compound	space group	case	method	remark	formation energy per atom [eV atom⁻¹]
Bi2Sb2Se3Te3	Pm, #6	2D form, layer count 1	LDA	doubtful: it includes the strain energy of another functional's geometry	-0.2
TaNb2N3	R32, #155	-	PBE	-	-1.2
HfNiSi2	Pmn2_1, #31	-	PBE	-	-0.6
ordered Ge0.25Si0.75O2	Immm, #71	-	MACE-MPA-0 (machine-learned potential)	-	-2.5